With SevenNet-l3i5 (machine-learned potential), we obtain for H1 I1 Mn1 O1 [Cmc21] a θD^el of 230.8 K.
Calculations on TaF5 [P4/n] (on the lattice of VF5) with HSE06+D3 (remark: doubtful) yield an electron band mass of 5.47 m0.
With PET-OMat-S (machine-learned potential), we obtain for S8 Ta9 [P1] a G_VRH of 71.18 GPa, a Hill Young's modulus EH of 179.7 GPa, a Poisson's ratio νH in the Hill approximation of 0.262, a polycrystalline longitudinal sound velocity of 4.660 km/s, a polycrystalline transverse sound velocity of 2.646 km/s and a θD^el of 333.5 K.
With rVV10, we obtain for C18H4Cl4N4S4 [P-1] (at 1.5 gigapascals) a calculated energy band gap of 1.06 eV.
Calculations on Pb4 S1 Se1 Te2 [C2] with PBEsol (remark: doubtful: the cells may differ in a second way, such as a distortion that only some of them made, so their differences needn't come from the stated change) yield an energy relative to the Pmmm ordering of -24.12 meV atom⁻¹.
With PBEsol, we obtain for C2 Ta3 Ti1 [C2/m] a volume of 13.4 Å3/atom.
With PBEsol, we obtain for Al1 K1 S1 Te1 [I212121] (constrained to the AgAlSTe lattice) a calculated minimum vertical band gap of 2.316 eV.
Calculations on Hf2 In1 Mn1 [P4/mmm] with PBEsol yield an elastic constant C13 of 107.7 GPa, an elastic constant C33 of 117.0 GPa, an elastic constant C44 of 61.86 GPa, a Poisson's ratio νH in the Hill approximation of 0.324, a polycrystalline longitudinal sound velocity of 3.961 km/s and a polycrystalline transverse sound velocity of 2.023 km/s.